Computed values

single-layer MoSi2N4/scandium (10-10) was studied in r2SCAN+rVV10 with HSE06 band edges (remark: this method failed a lab check: a barrier's change between two contacts, against spectra), where its n-type barrier height equals -0.084 eV and its p-type barrier height equals 2.461 eV.